Experiment gives CdS (wurtzite, P63mc) a hole mass of 0.8 m_e. Calculations on zinc-blende CdS (space group F-43m) with DFT-PBEsol yield a hole mass (harmonic mean over directions) of 0.271 m_e.